When the (110) surface of CuAl [C2/m] (outer planes as cut: Cu/Cu/Cu/Al at depths of 0.0/0.4/0.8/1.0 Å, axes: 12.1 × 4.1 × 6.9 Å) is calculated with r²SCAN+rVV10//rev-vdW-DF2 (remark: not checked against measurements), the work function is 4.45 eV. We ran rev-vdW-DF2 on a bilayer of α-In2Se3 (fourfold side up) on α-In2Se3 (fourfold side down) in AbBcA CaBbC stacking (stacking listed bottom to top, anions in uppercase) (remark: not checked against measurements) and found that its interlayer shear mode of rigid layers is 11.3 cm-1 and its interlayer breathing mode of rigid layers is 22.5 cm-1. When the etch step (*C)SiH3 + H(g) → *C• + SiH4(g) (H• breaking the last Si-C back bond, from the Si side; once the site has reacted with 2 H2) on (0001)-oriented 4H-SiC in which every outermost silicon atom carries one hydrogen atom (cell area 0.98 nm²) is calculated with rev-vdW-DF2//r²SCAN+rVV10 (remark: r2SCAN+rVV10 missed its lab check on barriers; a lower path may exist; on the hexagonally stacked one of this polytype's two terraces; other bonds change too; semilocal DFT tends to lower or remove radicals' barriers), the activation barrier (from the adsorbed state) is -0.03 eV, the transition-state energy (relative to the separated reactants) is -0.11 eV and the overall barrier (largest rise from any state to a later one, desorption included) is 0.28 eV. When Co23B6 [Fm-3m] is calculated with RPBE//rev-vdW-DF2 (remark: not checked against measurements; a lower electronic state may exist), the harmonic free energy of formation at 200 °C is -0.146 eV/atom, the harmonic free energy of formation at 300 °C is -0.147 eV/atom and the harmonic free energy of formation at 400 °C is -0.148 eV/atom. We ran DD-r²SCAN on Cd on the Hf site (CdHf) in monoclinic HfO2 [P21/c, no. 14] (μ_tot(q = +1) = 1 μB, μ_tot(q = 0) = 0 μB) (remark: the same atoms are lower as another defect; such values missed their lab check) and found that its vertical emission energy if radiative (electron capture at charge +1) is 4.11 eV and its vertical photoionization energy (electron release from charge 0) is 6.57 eV. When bis(cyclopentadienyl)dihydridomolybdenum adsorbed on a full inhibitor layer of (dimethylamino)trimethylsilane (bound by SiMe3(NMe2) + H* → SiC3H9* + C2H7N; 2.7 per nm²) on non-crystalline Al2O3 with 7.2 surface OH groups per square nanometer (surface cell area 1.11 nm²) is calculated with ωB97M-V//r²SCAN+rVV10 (remark: not checked against measurements; one patch of a glass that a learned potential made; the slab has a lower form), the molecular adsorption energy (negative if bound) is -0.77 eV. When an O atom (in a molecule with no bond to the surface; bonded to C; one of 6 alike) of intact adsorbed W(CO)6 on non-crystalline SiO2 carrying 4.1 OH per nm² of surface (θ = 0.69 nm⁻²) is calculated with r²SCAN on r²SCAN+rVV10 geometries (remark: one small patch, and a learned potential made the glass; the surface is metastable, as it has a lower form), the Bader charge of O (ground state) is -1.13 e, the Bader charge of O (with the core hole, counting its charge) is -0.66 e, the adsorbate's gain of Bader electrons with the core hole (which overstates the charge transfer) is 0.04 and the range of the initial-state O 1s shifts over the like atoms (highest less lowest) is 0.34 eV. When wurtzite Zn0.67Mg0.33O with Li on 4.17% of the cation sites and compensating vacancies on 2.08% of the O sites (stress-free, one quasi-random Zn30Mg16Li2O47 cell) is calculated with r²SCAN+rVV10, the mean Born effective charge of Zn (perpendicular to c) is 1.98 e, the mean Born effective charge of Zn (along c) is 2.04 e, the mean Born effective charge of Mg (perpendicular to c) is 1.88 e, the mean Born effective charge of Mg (along c) is 1.94 e, the mean Born effective charge of Li (perpendicular to c) is 0.99 e and the mean Born effective charge of Li (along c) is 1.04 e. We ran LDA on wurtzite Al0.67Sc0.33N with Ga on 33.3% of the cation sites (stress-free, one quasi-random Sc16Al16Ga16N48 cell) and found that its lattice constant a is 3.254 Å and its lattice constant c is 5.047 Å. When the reaction AlH3(N(CH3)3)* → AlH2(N(CH3)3)* + H* on Al/Rh-terminated RhAl(110) is calculated with harmonic transition-state theory on rev-vdW-DF2 (remark: this method missed its lab check on barriers; it probably has a faster way to split), the log10 of the forward rate constant in s⁻¹ (200 °C) is 12.9, the log10 of the forward rate constant in s⁻¹ (300 °C) is 13.0, the log10 of the forward rate constant in s⁻¹ (400 °C) is 13.0, the log10 of the backward rate constant in s⁻¹ (300 °C, per site at unit coverages) is 12.4 and the log10 of the reaction probability per collision from the gas (300 °C) is 0.0. We ran DD-r²SCAN on the Ti interstitial (Ti_i) in β-Si3N4 (total spin moment of 2 μB in the 0 charge state and 1 μB in the -1 charge state, with a metastable structure in the -1 charge state) (remark: one charge is never the lowest (negative U); such barriers missed their lab check, and real ones can be far lower) and found that its classical capture barrier from the configuration-coordinate curves (electron capture at charge 0) is 0.00 eV and its Marcus capture barrier (electron capture at charge 0) is 0.00 eV. We ran transition-state theory with Eckart tunneling on CCSD(T)//ωB97X-D3(BJ) on the formation of Mo(OH)2F2 from MoO2F2 and H2 via gas-phase addition (remark: not checked against measurements; needs a change of spin, so may be far slower; may be far slower at low pressure; a path in another spin may be far faster; its basis overbinds saddles with such heavy atoms, so the barrier is probably too low) and found that its log10 of the rate constant in cm³ molecule⁻¹ s⁻¹ (100 °C, singlet path, high-pressure limit) is -39.4, its log10 of the rate constant in cm³ molecule⁻¹ s⁻¹ (200 °C, singlet path, high-pressure limit) is -34.3, its log10 of the rate constant in cm³ molecule⁻¹ s⁻¹ (300 °C, singlet path, high-pressure limit) is -30.6 and its log10 of the rate constant in cm³ molecule⁻¹ s⁻¹ (400 °C, singlet path, high-pressure limit) is -28.0. We ran TASK on r²SCAN+rVV10 geometries on an MFM capacitor at 0 V (ferroelectric: tetragonal P4mm BaTiO3 (001), both electrodes: Pt (001)) (16 cation planes thick, ending in TiO2 below and BaO above, fcc Pt strained to fit the film, abrupt single-domain model, polarized toward the top interface) (remark: the same calculation in HSE06 missed its lab check) and found that its electron barrier (interface that the polarization points away from) is 0.63 eV, its electron barrier (interface that the polarization points toward) is 1.28 eV, its hole barrier (interface that the polarization points away from) is 2.01 eV and its hole barrier (interface that the polarization points toward) is 1.35 eV. When the reaction Si-H* + WF6 → Si-WF5* + HF (ligand exchange on a hydrogen-ended surface) on hydrogen-terminated (100) surface of Si0.5Ge0.5 (2×1 reconstruction, one H per dimer atom) (1.22 nm² supercell) is calculated with transition-state theory on r²SCAN+rVV10 (remark: not checked against measurements; a higher saddle may lie on the way; one random arrangement of the alloy), the log10 of the rate of crossing the barrier in s⁻¹ (from the gas at 1 Torr, per free site, 100 °C) is -17.4, the log10 of the rate of crossing the barrier in s⁻¹ (from the gas at 1 Torr, per free site, 200 °C) is -13.4, the log10 of the rate of crossing the barrier in s⁻¹ (from the gas at 1 Torr, per free site, 300 °C) is -10.7, the log10 of the rate of crossing the barrier in s⁻¹ (from the gas at 1 Torr, per free site, 400 °C) is -8.8, the log10 of the rate constant of crossing the barrier in s⁻¹ (from the adsorbed state, 100 °C) is -10.7 and the log10 of the rate constant of crossing the barrier in s⁻¹ (from the adsorbed state, 200 °C) is -5.9. We ran PBE0-D3(BJ)//ωB97X-D3(BJ) on dissociative electron ionisation of isolated PCl2(SH) (products: PCl2, SH⁺, 2 e⁻) (remark: not checked against measurements) and found that its thermochemical threshold energy at 0 K is 12.96 eV. We ran DD-RSH-CAM on the Si interstitial (Si_i) in InN (remark: a further charge may be stable; a lower state may be missing; this method missed its lab check) and found that its highest stable charge is 4 e and its lowest stable charge is 0.00 e. When Al-site Si at the [1-10] symmetric tilt Σ3 (112) grain boundary in CsCl-type NiAl (lowest-energy site, one solute atom per 0.80 nm²) is calculated with r²SCAN, the shortest Si-Ni distance from the solute is 2.34 Å, the shortest Si-Al distance from the solute is 2.60 Å, the Bader charge of the Si solute is -0.05 e and the Voronoi volume of the Si solute is 11.3 Å³. We ran r²SCAN on an O atom (bonded to 2 In and 1 Ga; to 2 In, 1 Ga and 1 Zn without the defect; 2.85 Å from the defect) at interstitial H (charge +1; as a hydroxyl; nearest metals Zn at 2.4 Å, Zn at 2.5 Å, Ga at 2.6 Å, Zn at 2.7 Å and In at 2.7 Å) in non-crystalline In–Ga–Zn oxide with [In]:[Ga]:[Zn] = 1:3:2 (remark: not checked against measurements; a learned potential made the glass; without the cell's charged background, about 0.2 eV higher per unit of positive charge; with the core hole its sign may differ) and found that its initial-state O 1s binding-energy shift (relative to its element's mean in the defect-free film) is -0.17 eV and its initial-state O 1s binding-energy shift (relative to the same atom without the defect) is 0.04 eV. When the reaction Ru(EtCp)2 → C14H17Ru* + H* (by C-H scission, and then H2O leaves to the gas; Ru(EtCp)2 = bis(ethylcyclopentadienyl)ruthenium) at a full inhibitor layer of bis(dimethylamino)dimethylsilane (bound by SiMe2(NMe2)2 + H* → SiC4H12N* + C2H7N; 1.4 per nm²) on Cu2O(100) surface bearing 5.6 bridging OH groups per nm², representing the native oxide of copper (10 Pa gas pressure, 1.43 nm² cell) is calculated with transition-state theory on optB88-vdW//r²SCAN+rVV10 (remark: not checked against measurements; with estimated vibrations), the log10 of the net rate per site in s⁻¹, ignoring competing reactions (150 °C) is -9.2, the log10 of the net rate per site in s⁻¹, ignoring competing reactions (250 °C) is -7.2 and the log10 of the net rate per site in s⁻¹, ignoring competing reactions (350 °C) is -6.1. We ran B3LYP-D4/C-PCM on the first intermediate in the aqueous cleavage of the Si-O bond of Si(OPO(OH)2)(OSiH3)2-OSiH3 (a cluster model of SiO2) by acid hydrolysis with H3O⁺ (3 further explicit waters, etchant at 1 mol/L, associative path; at this point: adduct) and found that its Si-O distance (bond to the leaving group) is 1.653 Å. When La3Ga [Pm-3m] is calculated with r²SCAN (remark: the lattice has imaginary phonons at 295 K in one or more functionals), the lattice constant a is 4.937 Å. When gaseous MoH (name: molybdenum monohydride) is calculated with PBE0-D3(BJ)//ωB97X-D3(BJ) (remark: not checked against measurements), the vertical ionization energy is 7.72 eV, the adiabatic ionization energy is 7.71 eV and the vertical electron affinity is 0.34 eV. When an In atom (neighbours O at 2.02, 2.03, 2.09 and 2.13 Å; nearest metal Zn at 3.19 Å; 5.48 Å from the defect) at an O vacancy holding one H (charge 0; as H on metal; the missing O was bonded to 1 Ga and 3 Zn; nearest metals Zn at 1.8 Å, Ga at 1.8 Å, Zn at 2.9 Å, Zn at 3.4 Å and Zn at 3.4 Å) in non-crystalline In–Ga–Zn oxide with [In]:[Ga]:[Zn] = 1:1:2 is calculated with LAK on r²SCAN geometries (remark: not checked against measurements; a learned potential made the glass; the isotropic part lacks core polarization; this form is never the stable one in HSE06), the isotropic ¹¹⁵In hyperfine coupling is 38.4 MHz, the principal ¹¹⁵In hyperfine value (smallest in size) is 36.4 MHz, the principal ¹¹⁵In hyperfine value (middle in size) is 36.7 MHz and the principal ¹¹⁵In hyperfine value (largest in size) is 42.1 MHz. When the Na interstitial (Na_i) in alpha-Sb2Te3 is calculated with DD-RSH-CAM (remark: a lower state may be missing; this method missed its lab check), the highest stable charge is 1 e and the lowest stable charge is 0.00 e. We ran HSE06 on r²SCAN geometries on an O atom (bonded to 1 Ga and 3 Zn; 3.24 Å from the defect) at an O vacancy (charge 0; the missing O was bonded to 1 In, 1 Ga and 2 Zn; nearest metals Ga at 1.6 Å, Zn at 1.7 Å, In at 2.4 Å, Zn at 2.6 Å and Zn at 3.3 Å) in amorphous In-Ga-Zn oxide (In:Ga:Zn = 1:1:4) (remark: such values missed their lab check; a learned potential made the glass) and found that its quadrupole coupling C_Q of ¹⁷O is -2.46 MHz. We ran r²SCAN+rVV10//rev-vdW-DF2 on the reaction SiCl3I* → SiCl3* + I* on Si-terminated TiSi(210) (axes b < c < a) (remark: the same calculation in rev-vdW-DF2 missed its lab check) and found that its activation barrier from the adsorbed reactant is 0.24 eV and its energy of the transition state relative to the gas-phase reactant is -0.60 eV. When the gas-phase dissociative electron attachment e⁻ + Si(nPr)Cl → SiCl⁻ + nPr is calculated with ωB97M-V//ωB97X-D3(BJ) (remark: not checked against measurements), the thermochemical threshold energy at 0 K is 1.92 eV. When an antiparallel bilayer of H-MoTe2 sliding from AbA BaB to AbA CbC stacking (stacking listed bottom to top, anions in uppercase) is calculated with rev-vdW-DF2 (remark: not checked against measurements; sensitive to the choice of valence shells), the interlayer binding energy (in AbA BaB stacking) is 23.90 meV/Å², the sliding barrier (out of AbA BaB stacking) is 47.61 meV per unit cell, the sliding barrier per area (out of AbA BaB stacking) is 4.429 meV/Å², the sliding barrier (out of AbA CbC stacking) is 3.10 meV per unit cell and the peak interlayer shear stress (out of AbA BaB stacking) is 818 MPa. We ran rev-vdW-DF2 on splitting of AlH2(N(CH3)3)* into AlH2* and N(CH3)3* on the Al/Co termination of CoAl(110) and found that its Al-N distance in the transition state (breaking bond) is 3.73 Å, its magnitude of the transition state's imaginary frequency (rigid slab) is 54 cm-1, its net Bader charge on the adsorbate in the transition state is 0.61 e and its zero-point correction to the forward barrier is -0.05 eV. When substitutional V on the Al site at the maximum of the generalized stacking fault energy (GSFE) curve for 1/6[11-2] slip on the (111) plane in Al [Fm-3m, no. 225] is calculated with RPBE on r²SCAN geometries (remark: not checked against measurements; this method finds another magnetic state), the segregation energy (on the site nearest the fault plane, negative if bound) is 0.146 eV and the segregation energy (on the lowest site near the fault, negative if bound) is 0.011 eV. We ran r²SCAN+rVV10//rev-vdW-DF2 on an overlayer of NH species on the ScSi(010) slab terminated by both Sc and Si atoms (bulk axes c < a < b) (supercell area of 1.16 nm²) (remark: not checked against measurements; the surface itself rearranges; lies above a mixture of thinner and denser layers in rev-vdW-DF2) and found that its mean formation energy per adsorbate (5.2 per nm², against NH3(g) and H2(g)) is -0.61 eV. When the gas-phase dissociative electron attachment e⁻ + MoCl(OEt) → MoCl⁻ + OEt is calculated with r²SCAN-D4//ωB97X-D3(BJ) (remark: not checked against measurements; a ground state's spin is unsure; a structure keeps a stray imaginary mode), the thermochemical threshold energy at 0 K is 2.28 eV.